First-principles data

Crystal	Space group	Functional	Remark	Result
monoclinic BF3	P21/c, #14	r2SCAN+rVV10	-	second-order elastic constant C11 17.9 GPa; second-order elastic constant C12 5.1 GPa; second-order elastic constant C13 7.9 GPa; second-order elastic constant C22 28.1 GPa; second-order elastic constant C23 -0.5 GPa; second-order elastic constant C33 27.9 GPa
monoclinic KTl3In2Cl6	C2/m, #12	r2SCAN+rVV10	-	density of states effective mass for electrons 0.79 m_e; effective density of states in the conduction band at room temperature 1.8e+19 per cm³; energy difference between the first and second conduction bands 0.86 eV; hole effective mass 0.75 m_e; density of states effective mass of holes 1.6 m_e; valence-band effective DOS at room temperature 5.1e+19 per cm³
cubic V6GaSb	Pm-3, #200	r2SCAN	-	average Bader charge of V 0.42 e; average Bader charge of Ga -1.06 e; average Bader charge of Sb -1.43 e
cubic UPuNiPt	F-43m, #216	r2SCAN	-	plasma energy ħω_p 2.05 eV; vF,rms 1.84 ×10⁵ m/s; ρ0λ product 23.2 ×10⁻¹⁶ Ω m²
tetragonal Mn3Co4Sb	I4/mmm, #139	r2SCAN	-	volume-normalized absorption cross section of a small nanosphere in water (400–700 nm) 7.8 μm²/μm³; volume-normalized absorption cross section of a small nanosphere in water (700–1350 nm) 7.4 μm²/μm³
monoclinic Tl2AgNpBr8	P2/m, #10	r2SCAN+U	-	mean Tl Bader volume 31.1 Å^3; mean Ag Bader volume 19.6 Å^3; mean Np Bader volume 19.8 Å^3; mean Br Bader volume 39.5 Å^3
Ti2Fe2Pt2GaAl	P-4m2	r2SCAN	-	titanium 3d occupation number per atom 2.9; occupied Ti 3d band center relative to the Fermi level -2.46 eV; iron 3d occupation number per atom 6.9; occupied Fe 3d band center relative to the Fermi level -1.71 eV; platinum 5d occupation number per atom 8.9; occupied Pt 5d band center relative to the Fermi level -4.58 eV
monoclinic GdBi3Cr4O12	Pm, #6	r2SCAN+U	-	average Bader charge of Gd 2.17 e; average Bader charge of Bi 1.97 e; average Bader charge of Cr 1.86 e; average Bader charge of O -1.29 e
monoclinic AuAsO4	Cc, #9	r2SCAN+rVV10	-	gold 5d occupation number per atom 8.8; VBM-referenced center of mass of the occupied Au 5d partial DOS -3.09 eV; arsenic 4s occupation number per atom 0.6; VBM-referenced center of mass of the occupied As 4s partial DOS -8.80 eV; arsenic 4p occupation number per atom 1.2; VBM-referenced center of mass of the occupied As 4p partial DOS -4.92 eV
NbPtCu	P-6m2	r2SCAN	-	niobium 4d occupation number per atom 4.3; occupied Nb 4d band center relative to the Fermi level -2.45 eV; platinum 5d occupation number per atom 8.9; occupied Pt 5d band center relative to the Fermi level -3.86 eV; copper 3d occupation number per atom 9.7; occupied Cu 3d band center relative to the Fermi level -2.93 eV
Ni8Sb	I4/mmm	r2SCAN	-	total DOS at the Fermi energy calculated with SOC 1.09 per eV per atom
rhombohedral Tl4TmBi3S8	R-3m, #166	r2SCAN+rVV10	4f levels left out	calculated band gap 0.82 eV